1. low-density a-InGaZnO4 model with ρ = 5.24 g·cm⁻³, O atom (bonded to 2 In, 1 Ga and 1 Zn; 3.84 Å from the defect) at an O vacancy (charge +2; the missing O was bonded to 1 In, 1 Ga and 1 Zn; nearest metals Ga at 2.4 Å, In at 2.5 Å, Zn at 2.6 Å, Ga at 2.8 Å and Zn at 3.3 Å): LAK on r2SCAN geometries (remark: such values missed their lab check; a learned potential made the glass) C_Q (e²qQ/h) of ¹⁷O 2.83 MHz
2. the gas-phase dissociative ionization e⁻ + Pd(NH2)(hfac) → Pd(NH2)⁺ + hfac + 2 e⁻, hfac: hexafluoroacetylacetonato: r2SCAN-D4//ωB97X-D3(BJ) (remark: not checked against measurements) thermodynamic threshold (T = 0 K) 11.29 eV